Relaxed structures from a DFT study of NbN (Fm-3m); in biaxial tension in (111)

They can include metastable forms, forms that only their symmetry keeps from distorting, and reference structures, such as a clean host or a free molecule. Many lattices were held, and may come from another functional.

The crystal (NbN), relaxed in r2SCAN with its biaxial tensile strain held at 0.8% and its other strains free:
{"group": "R-3m", "cell": {"a": 3.144, "c": 7.559}, "sites": [["N", "3b", 0, 0, 0.5], ["Nb", "3a", 0, 0, 0]]}

The crystal (NbN), relaxed in r2SCAN with its biaxial tensile strain held at 2% and its other strains free:
{"group": "R-3m", "cell": {"a": 3.182, "c": 7.453}, "sites": [["N", "3b", 0, 0, 0.5], ["Nb", "3a", 0, 0, 0]]}

The crystal (NbN), relaxed in r2SCAN with its biaxial tensile strain held at 4% and its other strains free:
{"group": "R-3m", "cell": {"a": 3.244, "c": 7.305}, "sites": [["N", "3b", 0, 0, 0.5], ["Nb", "3a", 0, 0, 0]]}

The crystal (NbN), relaxed in r2SCAN with its biaxial tensile strain held at 6% and its other strains free:
{"group": "R-3m", "cell": {"a": 3.306, "c": 7.158}, "sites": [["N", "3b", 0, 0, 0.5], ["Nb", "3a", 0, 0, 0]]}

The crystal (NbN), relaxed in r2SCAN with its biaxial tensile strain held at 8% and its other strains free:
{"group": "R-3m", "cell": {"a": 3.369, "c": 7.011}, "sites": [["N", "3b", 0, 0, 0.5], ["Nb", "3a", 0, 0, 0]]}

The crystal (NbN), relaxed in r2SCAN with its biaxial tensile strain held at 10% and its other strains free:
{"group": "R-3m", "cell": {"a": 3.431, "c": 6.843}, "sites": [["N", "3b", 0, 0, 0.5], ["Nb", "3a", 0, 0, 0]]}

The crystal (NbN), relaxed in r2SCAN with its biaxial tensile strain held at 12% and its other strains free:
{"group": "R-3m", "cell": {"a": 3.493, "c": 6.639}, "sites": [["N", "3b", 0, 0, 0.5], ["Nb", "3a", 0, 0, 0]]}

The crystal (NbN), relaxed in r2SCAN with its biaxial tensile strain held at 14% and its other strains free:
{"group": "R-3m", "cell": {"a": 3.556, "c": 6.386}, "sites": [["N", "3b", 0, 0, 0.5], ["Nb", "3a", 0, 0, 0]]}

The crystal (NbN), relaxed in r2SCAN with its biaxial tensile strain held at 16% and its other strains free:
{"group": "R-3m", "cell": {"a": 3.618, "c": 5.818}, "sites": [["N", "3b", 0, 0, 0.5], ["Nb", "3a", 0, 0, 0]]}

The crystal (NbN), relaxed in r2SCAN with its biaxial tensile strain held at 12.92% and its other strains free:
{"group": "R-3m", "cell": {"a": 3.522, "c": 6.53}, "sites": [["N", "3b", 0, 0, 0.5], ["Nb", "3a", 0, 0, 0]]}

The crystal (NbN), relaxed in PBEsol with its biaxial tensile strain held at 0.8% and its other strains free:
{"group": "R-3m", "cell": {"a": 3.122, "c": 7.507}, "sites": [["N", "3b", 0, 0, 0.5], ["Nb", "3a", 0, 0, 0]]}

The crystal (NbN), relaxed in PBEsol with its biaxial tensile strain held at 2% and its other strains free:
{"group": "R-3m", "cell": {"a": 3.159, "c": 7.402}, "sites": [["N", "3b", 0, 0, 0.5], ["Nb", "3a", 0, 0, 0]]}

The crystal (NbN), relaxed in PBEsol with its biaxial tensile strain held at 4% and its other strains free:
{"group": "R-3m", "cell": {"a": 3.221, "c": 7.253}, "sites": [["N", "3b", 0, 0, 0.5], ["Nb", "3a", 0, 0, 0]]}

The crystal (NbN), relaxed in PBEsol with its biaxial tensile strain held at 6% and its other strains free:
{"group": "R-3m", "cell": {"a": 3.283, "c": 7.103}, "sites": [["N", "3b", 0, 0, 0.5], ["Nb", "3a", 0, 0, 0]]}

The crystal (NbN), relaxed in PBEsol with its biaxial tensile strain held at 8% and its other strains free:
{"group": "R-3m", "cell": {"a": 3.345, "c": 6.954}, "sites": [["N", "3b", 0, 0, 0.5], ["Nb", "3a", 0, 0, 0]]}

The crystal (NbN), relaxed in PBEsol with its biaxial tensile strain held at 10% and its other strains free:
{"group": "R-3m", "cell": {"a": 3.407, "c": 6.789}, "sites": [["N", "3b", 0, 0, 0.5], ["Nb", "3a", 0, 0, 0]]}

The crystal (NbN), relaxed in PBEsol with its biaxial tensile strain held at 12% and its other strains free:
{"group": "R-3m", "cell": {"a": 3.469, "c": 6.592}, "sites": [["N", "3b", 0, 0, 0.5], ["Nb", "3a", 0, 0, 0]]}

The crystal (NbN), relaxed in PBEsol with its biaxial tensile strain held at 14% and its other strains free:
{"group": "R-3m", "cell": {"a": 3.531, "c": 6.351}, "sites": [["N", "3b", 0, 0, 0.5], ["Nb", "3a", 0, 0, 0]]}

The crystal (NbN), relaxed in PBEsol with its biaxial tensile strain held at 16% and its other strains free:
{"group": "R-3m", "cell": {"a": 3.593, "c": 5.865}, "sites": [["N", "3b", 0, 0, 0.5], ["Nb", "3a", 0, 0, 0]]}

The crystal (NbN), relaxed in PBEsol with its biaxial tensile strain held at 13% and its other strains free:
{"group": "R-3m", "cell": {"a": 3.5, "c": 6.478}, "sites": [["N", "3b", 0, 0, 0.5], ["Nb", "3a", 0, 0, 0]]}

The crystal (NbN), relaxed in RPBE with its biaxial tensile strain held at 0.8% and its other strains free:
{"group": "R-3m", "cell": {"a": 3.166, "c": 7.613}, "sites": [["N", "3b", 0, 0, 0.5], ["Nb", "3a", 0, 0, 0]]}

The crystal (NbN), relaxed in RPBE with its biaxial tensile strain held at 2% and its other strains free:
{"group": "R-3m", "cell": {"a": 3.204, "c": 7.509}, "sites": [["N", "3b", 0, 0, 0.5], ["Nb", "3a", 0, 0, 0]]}

The crystal (NbN), relaxed in RPBE with its biaxial tensile strain held at 4% and its other strains free:
{"group": "R-3m", "cell": {"a": 3.267, "c": 7.362}, "sites": [["N", "3b", 0, 0, 0.5], ["Nb", "3a", 0, 0, 0]]}

The crystal (NbN), relaxed in RPBE with its biaxial tensile strain held at 6% and its other strains free:
{"group": "R-3m", "cell": {"a": 3.329, "c": 7.217}, "sites": [["N", "3b", 0, 0, 0.5], ["Nb", "3a", 0, 0, 0]]}

The crystal (NbN), relaxed in RPBE with its biaxial tensile strain held at 8% and its other strains free:
{"group": "R-3m", "cell": {"a": 3.392, "c": 7.074}, "sites": [["N", "3b", 0, 0, 0.5], ["Nb", "3a", 0, 0, 0]]}

The crystal (NbN), relaxed in RPBE with its biaxial tensile strain held at 10% and its other strains free:
{"group": "R-3m", "cell": {"a": 3.455, "c": 6.919}, "sites": [["N", "3b", 0, 0, 0.5], ["Nb", "3a", 0, 0, 0]]}

The crystal (NbN), relaxed in RPBE with its biaxial tensile strain held at 12% and its other strains free:
{"group": "R-3m", "cell": {"a": 3.518, "c": 6.732}, "sites": [["N", "3b", 0, 0, 0.5], ["Nb", "3a", 0, 0, 0]]}

The crystal (NbN), relaxed in RPBE with its biaxial tensile strain held at 13% and its other strains free:
{"group": "R-3m", "cell": {"a": 3.549, "c": 6.622}, "sites": [["N", "3b", 0, 0, 0.5], ["Nb", "3a", 0, 0, 0]]}

The crystal (NbN), relaxed in RPBE with its biaxial tensile strain held at 16% and its other strains free:
{"group": "R-3m", "cell": {"a": 3.643, "c": 6.099}, "sites": [["N", "3b", 0, 0, 0.5], ["Nb", "3a", 0, 0, 0]]}

The crystal (NbN), relaxed in RPBE with its biaxial tensile strain held at 15% and its other strains free:
{"group": "R-3m", "cell": {"a": 3.612, "c": 6.347}, "sites": [["N", "3b", 0, 0, 0.5], ["Nb", "3a", 0, 0, 0]]}

The crystal (NbN), relaxed in RPBE with its biaxial tensile strain held at 14.5% and its other strains free:
{"group": "R-3m", "cell": {"a": 3.596, "c": 6.432}, "sites": [["N", "3b", 0, 0, 0.5], ["Nb", "3a", 0, 0, 0]]}

The crystal (NbN), relaxed in RPBE with its biaxial tensile strain held at 14% and its other strains free:
{"group": "R-3m", "cell": {"a": 3.581, "c": 6.502}, "sites": [["N", "3b", 0, 0, 0.5], ["Nb", "3a", 0, 0, 0]]}
